Simulation summary

| Compound | Symmetry | Theory | Result |
|---|---|---|---|
| Ca2YN2 | P-3m1, No. 164 | r²SCAN | density 3.28 g/cm³; energy above competing phases 12 meV/atom; cohesive energy 4.88 eV/atom; states at Fermi level 0.15 per eV per atom |
| SnBrCl | P3m1 | r²SCAN | calculated band gap 2.32 eV |
| K4MgGa5 | Imm2, No. 44 | r²SCAN | net magnetic moment 0.00 μB/atom |
| PdCu2H2 | I4/mmm, No. 139 | r²SCAN | density 8.86 g/cm³; cohesive energy 3.24 eV/atom; states at Fermi level 0.199 per eV per atom |
| NaCuTe | P4/nmm, No. 129 | r2SCAN, of the electrons alone | refractive index 2.737; birefringence 0.285 |
| TaPt2 | Immm, No. 71 | r²SCAN | formation energy -0.80 eV/atom |
| AlB2-type yttrium diboride | P6/mmm, No. 191 | phonons alone in r2SCAN, at 300 K | mean free path of electrons at 300 K in r2SCAN 9.7 nm |
| CsI3Cl2 | Amm2 | HSE | calculated least direct gap 2.64 eV |